Simulation summary

According to HSE06, as a correction to r2SCAN, the (101) surface of K5DyO4 (Pmmn) (remark: 4f levels left out) has an ionisation energy by HSE06 at the most stable face of 3.45 eV and an electron affinity by HSE06 of 0.00 eV.